At the r2SCAN on HSE06 geometries level, the gold interstitial in 4H-SiC (4H polytype, charge 0, spin 1/2, about C1 symmetry, nucleus: Si with 4 C at 1.85 to 1.91 Å and 1 Si at 2.45 Å, 2.45 Å from the atom with the most spin) (remark: this charge is never the stable one) shows a site spin magnetisation (Voronoi-cell integration) of 0.034 electrons.
At the DD-PBE0 on HSE06 geometries level, a lanthanum–tungsten defect pair (La(Hf)–W(Hf)) in monoclinic HfO₂ [P2₁/c] (charge -2, spin 3/2, about C1 symmetry, nucleus: Hf with 7 O at 2.04 to 2.23 Å, 3.35 Å from the atom with the most spin) shows a site spin magnetisation (Voronoi-cell integration) of 0.007 electrons.
According to r2SCAN on HSE06 geometries, a strontium–vacancy defect pair (Sr(Hf)–Vac(O)) in ordered Hf₀.₅Zr₀.₅O₂ [Pc] (polar orthorhombic phase, Hf and Zr in alternate (001) planes, charge -1, spin 1/2, on the O site with 2 Hf and 1 Zr at a mean 2.11 Å, about C1 symmetry, nucleus: Sr with 7 O at 2.33 to 2.89 Å, part of the defect, 3.67 Å from the atom with the most spin) has a site spin magnetisation (Voronoi-cell integration) of 0.153 electrons.
According to DD-PBE0 on HSE06 geometries, In on Si's site next to Se on Si's site in diamond cubic Si [Fd-3m] (charge 0, spin 1/2, about C3v symmetry, nucleus: Se with 3 Si at 2.48 Å and 1 In at 2.74 Å, part of the defect, 2.48 Å from the atom with the most spin) (remark: probably depends on the cell's size) has a site spin magnetisation (Voronoi-cell integration) of 0.037 electrons.
At the hybrid DFT (HSE06) level, rhenium incorporated on the silicon sublattice in α-quartz SiO₂ (charge 0, spin 1/2, about C2 symmetry, nucleus: Re with 4 O at 1.86 to 1.89 Å, part of the defect and with the most spin) shows a site spin magnetisation (Voronoi-cell integration) of 0.735 electrons, a Ns↑ − Ns↓ in the atom's PAW sphere of 0.004 electrons, a site-projected net spin of p character (PAW sphere) of 0.003 electrons and an integrated d spin density inside the atomic PAW sphere of 0.773 electrons.
According to hybrid DFT (HSE06), Zn on Y's site in cubic Y2O3 [Ia-3] (charge -2, spin 1/2, on the Y site with 6 O at a mean 2.28 Å, about C1 symmetry, nucleus: Y with 6 O at 2.25 to 2.36 Å, 3.15 Å from the atom with the most spin) (remark: this charge is never the stable one) has a site spin magnetisation (Voronoi-cell integration) of 0.075 electrons, a Ns↑ − Ns↓ in the atom's PAW sphere of 0.004 electrons, a site-projected net spin of p character (PAW sphere) of 0.015 electrons, an integrated d spin density inside the atomic PAW sphere of 0.039 electrons and a f-projected spin magnetization within the atom's PAW sphere of 0.004 electrons.
According to r2SCAN on HSE06 geometries, Ag on Ga's site in wurtzite GaN [P63mc] (charge 0, spin 1, about Cs symmetry, nucleus: Ag with 4 N at 2.13 to 2.18 Å, part of the defect, 2.18 Å from the atom with the most spin) has a site spin magnetisation (Voronoi-cell integration) of 0.453 electrons.
At the PBEsol on HSE06 geometries level, Zn on Ga's site next to interstitial H in zinc-blende GaP [F-43m] (charge -1, spin 1/2, about Cs symmetry, nucleus: P with 4 Ga at 2.36 to 2.38 Å, 2.38 Å from the atom with the most spin, mean of 2 alike) (remark: this charge is never the stable one) shows a site spin magnetisation (Voronoi-cell integration) of 0.036 electrons.
According to PBEsol on HSE06 geometries, a scandium–hydrogen defect pair (Sc(Zr)–Hᵢ) in monoclinic ZrO₂ (charge -1, spin 1/2, about C1 symmetry, nucleus: Zr with 7 O at 2.13 to 2.26 Å, with the most spin) (remark: this charge is never the stable one) has a site spin magnetisation (Voronoi-cell integration) of 0.248 electrons.
According to hybrid DFT (HSE06), Mn on Ge's site in diamond-cubic Ge [Fd-3m] (at the measured lattice, charge -1, spin 2, about Cs symmetry, nucleus: Mn with 4 Ge at 2.46 to 2.50 Å, part of the defect and with the most spin) has a site spin magnetisation (Voronoi-cell integration) of 4.479 electrons, a Ns↑ − Ns↓ in the atom's PAW sphere of 0.042 electrons, a site-projected net spin of p character (PAW sphere) of 0.049 electrons and an integrated d spin density inside the atomic PAW sphere of 4.081 electrons.
At the hybrid DFT (HSE06) level, a silicon–silicon defect pair (Si(N)–Si(N)) in beta-Si₃N₄ (charge -1, spin 1/2, on the N site with 3 Si at a mean 1.73 Å and the N site with 3 Si at a mean 1.73 Å, about C1 symmetry, nucleus: Si with 4 Si at 2.17 to 2.25 Å, part of the defect, 3.31 Å from the atom with the most spin) (remark: this charge is never the stable one) shows a site spin magnetisation (Voronoi-cell integration) of 0.006 electrons and an integrated d spin density inside the atomic PAW sphere of 0.001 electrons.
According to r2SCAN on HSE06 geometries, the aluminum–vacancy pair (Al(C)–Vac(C)) in diamond (C) (charge 0, spin 1/2, about Cs symmetry, nucleus: C with 3 C at 1.51 to 1.52 Å and 1 Al at 2.06 Å, with the most spin) has a site spin magnetisation (Voronoi-cell integration) of 0.269 electrons.